Calculated properties

Calculations on tetragonal Ir4Pt [I4/m, tetragonal] with PBEsol yield a calculated band gap of 0.00 eV. Calculations on tetragonal RhPt [P4/mmm, tetragonal] with PBEsol (remark: doubtful) yield an alloy formation energy referenced to the Fm-3m phases of platinum and rhodium of -14.96 meV/atom. With LDA, we obtain for cubic cesium chloride [Pm-3m, cubic] a static relative permittivity of 7.2. Experimentally, it has a static permittivity of 7.03 (CsCl structure, 350 K). Calculations on rhombohedral nickel(III) oxide(0001) [R-3c, rhombohedral] (8.8 Å film) with HSE06 yield a maximum site-projected spin moment of 1.615 μB.